Simulation summary

Within PBEsol on r²SCAN geometries, Ga migration by the vacancy mechanism in ScAl (Pm-3m) (starting from Ga on Sc's site and a vacancy of Sc, whose lowest pair has Ga moved to Al's site, rich limits set by the pure elements or spontaneous vacancies, ignoring other compounds) (remark: the same calculation in r2SCAN missed its lab check; the whole cell distorts, so it may depend on the cell's size; an upper bound; diffusion in real samples may be far faster) is found to have a diffusion activation energy at the equilibrium vacancy concentration under Sc-rich conditions of 2.28 eV and a diffusion activation energy at the equilibrium vacancy concentration under Al-rich conditions of 1.34 eV.